{"formula": "Hf2ZrSe5Te", "case": "neutral Zr-on-Se antisite (site 4 of 5) in a sheet, 27-atom cell, from the pure elements", "xc": "PET-OMat-S (machine-learned potential)", "energy of formation [eV]": 4.4}
{"formula": "rhombohedral AlGaO3", "sg": "R3c, rhombohedral", "case": "neutral vacancy on the aluminum sublattice (V_{Al}), 40-atom host supercell, chemical potentials taken from the elemental phases", "xc": "DFT (PBE)", "remark": "doubtful: it includes the strain energy of another functional's geometry", "energy of formation [eV]": 12.1}
{"formula": "hexagonal Re", "sg": "P63/mmc, hexagonal", "case": "neutral rhenium self-interstitial (Re_{i}), 36-atom host supercell, chemical potentials taken from the elemental phases", "xc": "EAM (force field)", "energy of formation [eV]": 13.3}
{"formula": "Si6C5Ge", "sg": "P1", "case": "neutral Si-on-C antisite (site 4 of 5), 24-atom cell, from the pure elements", "xc": "DFT-LDA", "remark": "doubtful: it includes the strain energy of another functional's geometry", "energy of formation [eV]": 3.0}
{"formula": "GeSb2Se2Te2", "sg": "R3m", "case": "neutral Sb-on-Te antisite (6-fold site), 28-atom cell, from the pure elements", "xc": "rev-vdW-DF2", "energy of formation [eV]": -0.5}
{"formula": "MgZn4O5", "sg": "Cm", "case": "neutral O interstitial, 30-atom cell, from the pure elements", "xc": "DFT-LDA", "remark": "doubtful: it includes the strain energy of another functional's geometry", "energy of formation [eV]": 0.7}
{"formula": "rhombohedral OsPt4", "sg": "R-3m, rhombohedral", "case": "neutral vacancy on the osmium sublattice (V_{Os}), platinum-rich, 35 atoms/cell", "xc": "DFT (r2SCAN)", "energy of formation [eV]": 1.1}
{"formula": "trigonal SnPtSe4", "sg": "P-3m1, trigonal", "case": "neutral vacancy on the selenium sublattice (V_{Se}) (next to 3 Sn), 24-atom host supercell, chemical potentials taken from the elemental phases", "xc": "r2SCAN+D3(BJ)", "energy of formation [eV]": 1.7}
{"formula": "monoclinic Pt2Ni6GeSi3", "sg": "Pm, monoclinic", "case": "neutral vacancy on the silicon sublattice (V_{Si}) (site 2 of 3), 24-atom host supercell, chemical potentials taken from the elemental phases", "xc": "DFT (r2SCAN)", "remark": "doubtful: it includes the strain energy of another functional's geometry", "energy of formation [eV]": 2.1}
{"formula": "tetragonal Al2AsSb", "sg": "P-4m2, tetragonal", "case": "neutral vacancy on the aluminum sublattice (V_{Al}), 32-atom host supercell, chemical potentials taken from the elemental phases", "xc": "MACE-MPA-0 (machine-learned potential)", "energy of formation [eV]": 2.0}
{"formula": "cubic MgAg2Cd", "sg": "Fm-3m, cubic", "case": "neutral cadmium on the silver site (Cd_{Ag}), 32-atom host supercell, chemical potentials taken from the elemental phases", "xc": "DFT (PBEsol)", "energy of formation [eV]": 0.2}
{"formula": "In3GaPAs3", "sg": "Pmm2", "case": "neutral As-on-Ga antisite, 32-atom cell, from the pure elements", "xc": "DFT (PBEsol)", "energy of formation [eV]": 1.8}
{"formula": "HfNbCN", "sg": "P4/mmm", "case": "neutral N vacancy, under +1.5% of biaxial strain in the (001) plane (on the ordered crystal's own axes), 32-atom cell, from the pure elements", "xc": "DFT (PBEsol)", "energy of formation [eV]": 3.3}
{"formula": "4H-SiC", "sg": "P63mc", "case": "neutral F interstitial, 32-atom cell, C-rich", "xc": "r2SCAN+rVV10", "remark": "doubtful: it includes the strain energy of another functional's geometry", "energy of formation [eV]": 2.0}
{"formula": "BiSb3Te6", "case": "neutral vacancy on the tellurium sublattice (V_{Te}) (site 5 of 6) in a sheet, 20-atom host supercell, chemical potentials taken from the elemental phases", "xc": "DFT-LDA", "remark": "doubtful: it includes the strain energy of another functional's geometry", "energy of formation [eV]": 1.3}
{"formula": "orthorhombic TiTaSi4", "sg": "F222, orthorhombic", "case": "neutral silicon on the tantalum site (Si_{Ta}), 48-atom host supercell, chemical potentials taken from the elemental phases", "xc": "DFT-LDA", "remark": "doubtful: it includes the strain energy of another functional's geometry", "energy of formation [eV]": 4.5}